Computed values

According to r²SCAN+rVV10, trigonal Br$_{9}$Cs$_{2}$In$_{3}$ (space group P$\bar{3}$m1) has a density of 4.74 g/cc, an E$_{hull}$ (compound itself excluded from the hull) of 34 meV per atom and a cohesive energy of the solid of 2.92 eV atom⁻¹.
According to r2SCAN, tetragonal Al$_{8}$Au$_{4}$Sm (space group I4/mmm) has a density of 8.46 g/cc, an E$_{hull}$ (compound itself excluded from the hull) of 210 meV per atom and a density of states at the Fermi energy of 0.32 per eV per atom.
At the r2SCAN level, orthorhombic CsLiSO$_{4}$ (lithium caesium sulphate) (space group Pnma) shows a density of 3.47 g/cc, an E$_{hull}$ (compound itself excluded from the hull) of -16 meV per atom and a cohesive energy of the solid of 4.43 eV atom⁻¹.
According to r2SCAN, Ba4Bi2Sb2O11 (space group Pm) has a density of 7.33 g/cc, an E$_{hull}$ (compound itself excluded from the hull) of 64 meV per atom and a cohesive energy of the solid of 4.74 eV atom⁻¹.
At the r2SCAN level, monoclinic Ca$_{3}$V$_{2}$O$_{8}$ (tricalcium divanadate) (space group C2/c) shows a density of 3.48 g/cc, an E$_{hull}$ (compound itself excluded from the hull) of -11 meV per atom and a cohesive energy of the solid of 6.02 eV atom⁻¹. When Ca3V2O8 (II, trigonal, R3c) is measured, the density is 3.172 g/cm³.
At the r²SCAN+rVV10 level, monoclinic CuI$_{3}$O$_{2}$Y$_{2}$ (space group P2$_{1}$/m) (spin-unpolarized) shows a density of 5.48 g/cc and a cohesive energy of the solid of 5.16 eV atom⁻¹.
At the r2SCAN level, tetragonal HfLaMo$_{3}$Ta$_{5}$ (space group P4/nmm) shows a density of 12.99 g/cc and a density of states at the Fermi energy of 0.92 per eV per atom.
At the r2SCAN level, ilmenite sodium metabismuthate (space group R$\bar{3}$) shows a density of 6.51 g/cc, an E$_{hull}$ (compound itself excluded from the hull) of -19 meV per atom and a cohesive energy of the solid of 3.63 eV atom⁻¹. Experimentally, NaBiO3 (R-3) has a density of 6.5 g/cm³ (given as relative density).
According to r²SCAN+rVV10, B2 rubidium chloride has a density of 3.42 g/cc, an E$_{hull}$ (compound itself excluded from the hull) of -357 meV per atom and a cohesive energy of the solid of 3.35 eV atom⁻¹. Experiment gives RbCl (Fm-3m) a cohesive energy of 152.9 kcal/mol, or 3.315 eV per atom (298 K). Experiment gives RbCl (NaCl type, Fm-3m) a density of 2.76 g/cm³.
At the PBE level, cubic Pt$_{2}$TiY (space group Fm$\bar{3}$m) shows a density of 11.66 g/cc, an E$_{hull}$ (compound itself excluded from the hull) of 243 meV per atom, a cohesive energy of the solid of 5.99 eV atom⁻¹ and a density of states at the Fermi energy of 1.11 per eV per atom.
At the r²SCAN+rVV10 level, tetragonal BaNaSb (space group P4/nmm) shows a density of 4.47 g/cc and a cohesive energy of the solid of 3.10 eV atom⁻¹.
At the r2SCAN level, Tl3PO4 (space group P63) shows a density of 7.34 g/cc, an E$_{hull}$ (compound itself excluded from the hull) of -190 meV per atom and a cohesive energy of the solid of 4.31 eV atom⁻¹.
At the r2SCAN level, orthorhombic P$_{4}$ThY$_{3}$ (space group Cmmm) shows a density of 5.49 g/cc, an E$_{hull}$ (compound itself excluded from the hull) of 2 meV per atom, a cohesive energy of the solid of 5.83 eV atom⁻¹ and a density of states at the Fermi energy of 0.21 per eV per atom.
At the r2SCAN level, MnP-type nickel monosilicide shows a density of 6.06 g/cc, an E$_{hull}$ (compound itself excluded from the hull) of -28 meV per atom, a cohesive energy of the solid of 5.14 eV atom⁻¹ and a density of states at the Fermi energy of 0.25 per eV per atom. When it is measured, the density is 5.92 g/cm³ (orthorhombic, theoretical density).
At the r2SCAN level, trigonal CF$_{2}$Y$_{2}$ (space group P$\bar{3}$m1) shows a density of 5.14 g/cc, an E$_{hull}$ (compound itself excluded from the hull) of -106 meV per atom and a cohesive energy of the solid of 6.22 eV atom⁻¹.
According to r2SCAN, orthorhombic F$_{7}$LuZr (space group P2$_{1}$2$_{1}$2) has a density of 5.16 g/cc and a cohesive energy of the solid of 5.98 eV atom⁻¹.